We ran PET-OMat-S (machine-learned potential) on Fe5BGe2 in I4/mcm and found that its volume is 11.3 Å³ per atom. We ran MS-B86bl on FePd3B4 in Pmm2 (↑↑↓) and found that its magnetic moment is 0.07 μB per atom. When Ag2PdAu9 in C2/m is calculated with DFT-PBEsol, the formation energy is -0.06 eV per atom. When MnP-type molybdenum monoarsenide (+1% (001) biaxial strain) is calculated with DFT-PBEsol, the volume is 16.0 Å³ per atom.